Calculated properties

Compound; System; Functional; Remark; Result
junction between GaAs and In₀.₁₈₇₅Al₀.₈₁₂₅As₀.₈₁₂₅P₀.₁₈₇₅, coherently strained to (110)-oriented GaAs; -; HSE06+SOC; -; "band offset CBM(In₀.₁₈₇₅Al₀.₈₁₂₅As₀.₈₁₂₅P₀.₁₈₇₅) − CBM(GaAs) 0.119 eV; band offset VBM(GaAs) − VBM(In₀.₁₈₇₅Al₀.₈₁₂₅As₀.₈₁₂₅P₀.₁₈₇₅) 0.451 eV; calculated band gap E_g of GaAs 1.304 eV; calculated band gap E_g of In₀.₁₈₇₅Al₀.₈₁₂₅As₀.₈₁₂₅P₀.₁₈₇₅ 1.874 eV"
cubic HoN (100) with a tetragonal CdGeAs₂ (110) overlayer; -; r²SCAN+rVV10; -; "W_sep 0.74 J/m^2; minimum interfacial distance 1.92 Å; dipole potential step across the interface 1.29 eV"
N substituting for Si at the TiSi(101)/Si(001) interface; impurity sheet density 1.69×10¹⁴ cm⁻²; hybrid DFT (HSE06); "another sort of site lies lower; a lone dopant may differ; an idealized interface; the same calculation in r2SCAN failed its lab check"; "E_seg (from bulk Si) -1.50 eV; ΔE_seg (TiSi bulk → interface) -0.45 eV; impurity energy in bulk TiSi relative to bulk silicon -1.06 eV; ΔΦ_Bn (doped − undoped) 0.10 eV"
ZnSe (110)/Ru₂Si interface; -; DFT (r2SCAN); -; γ_int 1.02 J/m^2